DFT (PBE) predicts that In2GeSiO7 (space group No. 8) ((001) plane strained biaxially by +2.4%) (remark: doubtful) has a hole effective mass mh* harmonically averaged over directions of 8.751 m0.
DFT-LDA gives Al2B2N3As (space group Pmm2) a hole effective mass mh* harmonically averaged over directions of 0.654 m0.
r2SCAN meta-GGA predicts that a 2D sheet of BiSbSe3 (isotropic in-plane strain of +1.2%) (remark: doubtful) has a hole effective mass mh* harmonically averaged over directions of 0.988 m0.
r2SCAN+rVV10 gives CdSnO2 (space group No. 99) a hole effective mass mh* harmonically averaged over directions of 0.727 m0.
DFT (PBEsol) gives GaAlSe3 (space group C2/m) (remark: doubtful: the gap is so narrow that the bands may be inverted) a hole effective mass mh* harmonically averaged over directions of 0.405 m0.
r2SCAN meta-GGA predicts that K2BiAsSnS6 (space group No. 143) ((0001) plane strained biaxially by +2%) has a hole effective mass mh* harmonically averaged over directions of 1.167 m0, a strain energy of 5.967 meV/atom and a mean biaxial stress (tension positive) of 1.780 GPa.
DFT (PBE) gives WTiK2O6 (space group No. 160) (remark: doubtful) a hole effective mass mh* harmonically averaged over directions of 1.530 m0.
GLLB-SC gives Ga2PbO4 (space group No. 9) (remark: doubtful) a hole effective mass mh* harmonically averaged over directions of 2.344 m0.